Computed values

Within PBE+D3(BJ), a 2D slab of ordered Hf₀.₅Zr₀.₅STe (space group Pm) (1 layer) is found to have an energy of formation of -1.16 eV per atom.

Within PBE+D3, a sheet of InSe (space group R3m) (1 layer) (remark: doubtful: it includes the strain energy of another functional's geometry) is found to have an energy of formation of -0.49 eV per atom.

Within DFT (PBEsol), Al₃Sc₂YN₆ (space group P2/m) is found to have an energy of formation of -1.44 eV per atom.

Within SevenNet-l3i5 (machine-learned potential), ZrBaO₃ (space group Imma) is found to have an energy of formation of -3.23 eV per atom. Experiment gives ZrBaO3 (cubic, Pm-3m) a formation enthalpy of -1769 kJ/mol, or -3.6669 eV/atom (298 K).

Within PET-OMat-S (machine-learned potential), a sheet of α-TiCl3 (space group R-3) (1 layer) (remark: doubtful: it includes the strain energy of another functional's geometry) is found to have an energy of formation of -1.81 eV per atom.

A 2D slab of ordered In₀.₅Ga₀.₅S (space group R3m) (1 layer) was studied in DFT (PBEsol) (remark: doubtful: it includes the strain energy of another functional's geometry), where its energy of formation equals -0.57 eV per atom.

Within PET-OMat-S (machine-learned potential), PdRb₂Te₂ (space group Immm) is found to have an energy of formation of -0.83 eV per atom.

PbHgTi₄C₂ (space group P6̄m2) was studied in r2SCAN meta-GGA (remark: doubtful: it includes the strain energy of another functional's geometry), where its energy of formation equals -0.72 eV per atom.

Zn2PBr (space group R3m) was studied in rVV10 (remark: doubtful: it includes the strain energy of another functional's geometry), where its energy of formation equals -0.50 eV per atom.

Within PET-OMat-S (machine-learned potential), Ni₃FeB₂ (space group Fmm2) (remark: not the ground state) is found to have an energy of formation of -0.25 eV per atom.

CoNiGeSi (space group P21/m) was studied in PET-OMat-S (machine-learned potential), where its energy of formation equals -0.37 eV per atom.

Co₃Nb₂TaGe₂Si (space group Amm2) was studied in SevenNet-l3i5 (machine-learned potential), where its energy of formation equals -0.50 eV per atom.

Sn₄GeC₃ (space group P4̄3m) was studied in DFT (PBE), where its energy of formation equals 0.79 eV per atom.

A sheet of MoSe2 (space group P21/m) (1 layer) was studied in vdW-DF (remark: doubtful: it includes the strain energy of another functional's geometry), where its energy of formation equals -0.41 eV per atom.

Within r2SCAN meta-GGA, WRuO₅ (space group Amm2) (remark: doubtful: it includes the strain energy of another functional's geometry) is found to have an energy of formation of -1.70 eV per atom.

Within DFT (PBEsol), ordered InGa₀.₅Al₀.₅O₃ (space group Cm) is found to have an energy of formation of -1.96 eV per atom.

A 2D slab of ordered Hf₀.₅Ti₀.₅SeTe (space group P2/m) (1 layer) was studied in r2SCAN+rVV10 (remark: doubtful: it includes the strain energy of another functional's geometry), where its energy of formation equals -1.07 eV per atom.

Within RPBE, cubic NbC (remark: doubtful: it includes the strain energy of another functional's geometry) is found to have an energy of formation of -0.60 eV per atom. Experiment gives NbC (Fm-3m) a formation enthalpy of -140.7 kJ/mol (298 K).

A 2D slab of ordered Zr₀.₅Ti₀.₅Se₂ (space group P2/m) (1 layer) was studied in PBE+D3(BJ), where its energy of formation equals -1.09 eV per atom.

3R-TaS2 (space group R3m) was studied in PET-OMAD-S (machine-learned potential) (remark: doubtful: it includes the strain energy of another functional's geometry), where its energy of formation equals -1.12 eV per atom. When TaS2 (phase not stated) is measured, the formation enthalpy is -354 kJ/mol (298.15 K).

A 2D slab of 2H epsilon-GaSe (1 layer) was studied in DFT-LDA (remark: doubtful: it includes the strain energy of another functional's geometry), where its energy of formation equals -0.50 eV per atom.

ordered PbSe₀.₆Te₀.₄ (space group C2/m) was studied in PET-MAD-S 1.6 (machine-learned potential), where its energy of formation equals -0.61 eV per atom.

Within MACE-MPA-0 (machine-learned potential), ZnSiO₃ (space group C2/m) (remark: doubtful: it relaxed to a cell whose proportions differ from the given one's by over 8%) is found to have an energy of formation of -2.33 eV per atom. Experiment gives ZnSiO3 (phase not stated) a formation enthalpy of -1260 kJ/mol, or -2.612 eV/atom (298 K).

Zn₂GaScIn₂O₈ (space group Pm) was studied in DFT-LDA (remark: doubtful: it includes the strain energy of another functional's geometry), where its energy of formation equals -2.21 eV per atom.

Within SevenNet-0 (machine-learned potential), γ-P₃N₅ is found to have an energy of formation of -0.27 eV per atom. Experimentally, P3N5 (phase not stated) has a formation enthalpy of -0.382 eV/atom (from red P).

Within DFT (PBEsol), Al3As2P (space group Cc) is found to have an energy of formation of -0.48 eV per atom.

theta-Al₂O₃ was studied in MS2 (remark: doubtful: it includes the strain energy of another functional's geometry), where its energy of formation equals -3.23 eV per atom. As measured, Al2O3 (phase not stated) has a formation enthalpy of -400 kcal/mol (approximate value).

Within SevenNet-l3i5 (machine-learned potential), ordered Mg₀.₆₂₅Zn₀.₃₇₅ (space group Amm2) is found to have an energy of formation of -0.04 eV per atom.

Al₄Ni₃ (space group C2/m) was studied in DFT (PBEsol), where its energy of formation equals -0.39 eV per atom.

TiSi₃C₄ (space group P4̄3m) was studied in DFT-LDA (remark: doubtful: it includes the strain energy of another functional's geometry), where its energy of formation equals -0.13 eV per atom.

ordered LiZnAs₀.₇₅P₀.₂₅ (space group P4̄3m) was studied in MACE-MPA-0 (machine-learned potential), where its energy of formation equals -0.53 eV per atom.

Within PET-OMat-S+D3(BJ) (machine-learned potential), a 2D slab of Bi₂MnSe₂Te₂ (space group R3̄m) (1 layer) is found to have an energy of formation of -0.22 eV per atom.